Calculated properties

Task: estimate the r²SCAN+rVV10 result for vanadium-site manganese (Mn_V) in magnesium vanadium oxide (MgVO3) [No. 63] (1 out of 8) (remark: doubtful: the result may have an error that comes from the set-up or the analysis).
Answer: theoretical largest energy gap near the Fermi level 0.538 eV

Q: What does LDA give for β-USi2(11-20) (thickness t = 10.0 Å)?
A: The theoretical band-gap energy is 0.00 eV.

Q: What does PBEsol give for B4P3As(11-20) [No. 156] (thickness t = 6.5 Å)?
A: The E_vac − E_VBM is 5.56 eV.

Q: What does EAM (force field) give for the (001) surface of Pd-Au-Ag compound Pd6Au5Ag [No. 10] (thickness t = 13.7 Å)?
A: The surface energy γ is 1.26 J/m^2.

Task: estimate the HSE06 result for Sn substituting for Ge (10-fold site) in LaGe5 [Immm] (1 in 20).
Answer: mean density of states in a window of roughly ±0.4 eV centred on EF 0.344 states/eV per atom

Task: estimate the r2SCAN result for the neutral germanium vacancy (VGe) (4-fold site) in calcium zinc aluminum germanide (Ca2Zn4AlGe3) [No. 115] (40-atom host supercell, chemical potentials taken from the elemental phases).
Answer: E_f 1.23 eV

Task: estimate the BEEF-vdW result for the (100) surface of Cd2Hg2ZnTe5 [I-4m2] (9.1 Å film).
Answer: conduction band minimum below the vacuum level 4.34 eV

Task: estimate the PBEsol result for V4O2HF7 [No. 1] (remark: doubtful: two programs disagree under PBEsol).
Answer: directionally averaged hole effective mass (harmonic mean) 4.997 mₑ

Task: estimate the r2SCAN result for neutral antisite sulfur on the carbon sublattice (SC) (next to 6 Zr) in HfZrCS [No. 164] (periodic cell with 32 atoms).
Answer: mean outward relaxation of the nearest neighbours around the defect 0.145 Å and maximum atomic displacement in the host lattice 0.147 Å

Task: estimate the PET-OMAD-S (machine-learned potential) result for cesium rubidium zinc phosphide (CsRbZn2P2) [No. 164].
Answer: bulk modulus 38 GPa

Q: What does PBEsol give for UAsTe(100) [No. 129] (thickness t = 6.1 Å)?
A: The total magnetic moment per atom is 0.78 μB per atom.

Task: estimate the PBEsol result for the (100) surface of Mn-Rh-Cu compound MnRh5Cu2 [No. 139] (thickness t = 7.5 Å).
Answer: theoretical band-gap energy 0.00 eV

Q: What does PBEsol give for the (001) surface of potassium magnesium hydride (K2MgH4) [No. 139] (thickness t = 13.4 Å)?
A: The surface energy γ is 0.13 J/m^2.

Task: estimate the r2SCAN result for cobalt nickel phosphide (Co3NiP4) [No. 6].
Answer: cell parameter a 5.046 Å, lattice parameter b 3.270 Å and c-axis length 5.562 Å

Q: What does HISS+SOC give for Ag2CdSiSeTe3(010) [No. 8] (thickness t = 4.4 Å)?
A: The theoretical band-gap energy is 2.76 eV.

Task: estimate the r2SCAN result for CaB2SiO6 [No. 148].
Answer: cell parameter a 4.624 Å and c-axis length 15.32 Å